{"formula": "tetragonal BaNbRhAs₂", "sg": "I-4m2", "xc": "DFT (PBEsol)", "ρλ perpendicular to the c-axis [10⁻¹⁶ Ω m²]": 29.29, "(ρλ)_c [10⁻¹⁶ Ω m²]": 49.59, "ν_VRH": 0.367, "isotropic aggregate VP [km/s]": 3.825, "shear sound speed (polycrystalline) [km/s]": 1.751, "elastic-constant Debye temperature TD [K]": 209.9}